1. fragmentation of gaseous FeO(OH)⁺ to Fe(OH)⁺ and a neutral O atom: ωB97M-V//ωB97X-D3(BJ) (remark: not checked against measurements; unsure, as CCSD(T) disagrees; the double hybrid and the other functionals disagree) 0 K dissociation energy 2.03 eV
2. GaP, point defect Si_i, 1E20 defects/cc, defect charge +2, free-carrier scattering off: HSE06 (partly with r²SCAN force constants) + T-matrix and Boltzmann transport (remark: the same calculation in r2SCAN missed its lab check on dopants that give free carriers; the defect's scattering is probably a little low; from a small supercell, whose images affect the defect strongly) mean phonon scattering rate at 0.5 THz due solely to defect-induced IFC changes 0.0023 ns⁻¹, mean phonon scattering rate at 1 THz due solely to defect-induced IFC changes 0.042 ns⁻¹, mean phonon scattering rate at 1.5 THz due solely to defect-induced IFC changes 0.39 ns⁻¹, mean phonon scattering rate at 2 THz due solely to defect-induced IFC changes 3.2 ns⁻¹, mean phonon scattering rate at 3 THz due solely to defect-induced IFC changes 69 ns⁻¹